Calculated properties

Within r2SCAN, NaO2 (sodium hyperoxide) (Pnma) is found to have a formation energy from the elements of -0.85 eV atom⁻¹. In experiments on NaO2 (Fm-3m), the formation enthalpy is -260.2 kJ/mol (298 K). LiAgSiS3 (P21/c) was studied in r²SCAN+rVV10, where its formation energy from the elements equals -0.83 eV atom⁻¹. Within HSE06, TaMoO4 (P-421m) is found to have a formation energy from the elements of -2.43 eV atom⁻¹. ordered K0.5Li0.5Ba0.5Ca0.5H3 (F-43m) was studied in r2SCAN, where its formation energy from the elements equals -0.49 eV atom⁻¹. Within r2SCAN, Ta4CN3 (R3m) is found to have a formation energy from the elements of -1.08 eV atom⁻¹. Ag3Sn5P6 (I-43m) was studied in r2SCAN, where its formation energy from the elements equals -0.04 eV atom⁻¹. Within r²SCAN+rVV10, STAS (Sr3Al3TaSi2O14) is found to have a formation energy from the elements of -3.37 eV atom⁻¹. Ti3MoN4 (Cmmm) was studied in r2SCAN, where its formation energy from the elements equals -1.53 eV atom⁻¹. HfTi4N6 (Cmcm) was studied in r2SCAN, where its formation energy from the elements equals -1.83 eV atom⁻¹. NaWSiBP4 (R3m) was studied in r2SCAN, where its formation energy from the elements equals -0.36 eV atom⁻¹. CsLa2Te2F3 (R-3m) was studied in r2SCAN, where its formation energy from the elements equals -3.04 eV atom⁻¹. Hg2Nb2O7 (Ima2) was studied in r2SCAN, where its formation energy from the elements equals -2.00 eV atom⁻¹.